Simulation summary

Ni4ZnGa3Pb in P4/nmm, #129 | GGA-PBEsol | bulk modulus: 117 GPa
Al2V4O9 in P-3c1, #165, (01-12)-oriented surface | r²SCAN | ionization potential (IP): 3.80 eV
MnSiAs2O6 in P21/c, #14 | r2SCAN+U | mean atomic volume: 15.6 Å³ per atom
La2Y5Hf6N15 in Cm | r²SCAN | bulk modulus: 183 GPa
CrVTeO6 in P42nm, #102 | r2SCAN+U | maximum on-site magnetic moment: 2.42 μB | magnetisation μ0M: 0.00 T | energy by which FM order is favored over the best competing order: -28 meV per magnetic atom
Ca2Hf3O8 in C2/m, #12 | HSE | calculated band gap: 5.82 eV
tetragonal CsN3 in I4/mcm | r2SCAN+rVV10 | formation energy: -0.25 eV/atom [experimental value: formation enthalpy -4.7 kcal/mol (298 K)]
NaGa3Ge in P4/mmm, #123, (1 1 2)-oriented surface | r²SCAN | work function Φ: 4.04 eV
B3ON2F in Cc, #9 | r2SCAN+rVV10 (remark: no self-trapped carrier was found) | self-trapping energy EST of a hole: 0.00 eV
Mn6Ti8O25 in Pm-3m, (100) surface | r2SCAN+rVV10 | surface energy σ: 1.21 J/m²
Zr3Pt in Pm-3n, #223 | r²SCAN | bulk modulus: 137 GPa
ZrWO4 in P21/c, #14 | SCAN | mass per unit volume: 8.05 g/cm3 | density of states at the Fermi level: 0.10 per eV per atom
ordered Ge0.2Si0.8 in I41/a, #88 | r²SCAN | mass per unit volume: 2.99 g/cm3 | energy relative to competing phases: 4 meV per atom | E_coh: 4.51 eV/atom
SrCa3CdO5 in Immm, #71 | r²SCAN | energy relative to competing phases: 92 meV per atom
ScNiB3 in R-3m, #166 | r²SCAN | total magnetic moment per atom: 0.00 Bohr magnetons per atom
ordered Zr0.75Ti0.25SnO3 in R-3, #148 | r²SCAN | total magnetic moment per atom: 0.00 Bohr magnetons per atom
KLaSiO4 in Pnma, (201) surface | r²SCAN | surface energy σ: 0.80 J/m²
LiZr2N3 in Immm, #71 | r²SCAN | electronic dielectric permittivity εel (r2SCAN meta-GGA): 8.91
brookite titania | r2SCAN+U | mass per unit volume: 4.10 g/cm3 | energy relative to competing phases: -147 meV per atom [experimental value: density 4.1 g/cm³ (brookite)]
tantalum(V) nitride in Cmcm, #63 | GGA-PBEsol | total magnetic moment per atom: 0.00 Bohr magnetons per atom
Ba8Si2Te7 in P2/c, #13 | HSE | calculated band gap: 1.47 eV
Ca2BiBr in I41/amd, #141 | HSE | calculated minimum direct band gap: 1.65 eV
KAgF2 in P63/mmc, #194 | r²SCAN | total magnetic moment per atom: 0.00 Bohr magnetons per atom
ordered In0.5Al0.5GeSe in R3m, #160, (0001)-oriented surface, against: TiO2 | r2SCAN+rVV10 (remark: from the mean of two unlike faces) | ionization potential (semilocal DFT): 5.10 eV | semilocal EA: 4.11 eV
B1 hafnium monocarbide | r2SCAN+rVV10 | formation energy: -1.12 eV/atom [experimental value: formation enthalpy -230.1 kJ/mol (298 K)]
Ca2Ge3O8 in C2/m, #12 | r²SCAN | bulk modulus: 148 GPa
Hf5Si4 in P41212, #92 | r²SCAN | total magnetic moment per atom: 0.00 Bohr magnetons per atom
Cs6Sc8O15 in C2/m, #12 | r2SCAN+rVV10 | calculated band gap: 3.19 eV
Zn4S3Cl2 in I-4m2 | HSE | calculated band gap: 3.88 eV
SrAs in Immm, #71 | r²SCAN | mean atomic volume: 32.8 Å³ per atom
LaTaO4 in P21 | HSEsol | calculated band gap: 4.94 eV
RuTaO5 in P21/c | r²SCAN | elastic shear modulus: 86 GPa | Young modulus: 217 GPa